Computed values

PET-MAD-S 1.6 (machine-learned potential) gives Ca₄Zn₃CdSi₄ (Imm2) (remark: doubtful: the cell and its end members may not have kept one structure) a ΔE_mix vs. P63/mmc CaZnSi and P63/mmc CaCdSi of 8.842 meV/atom.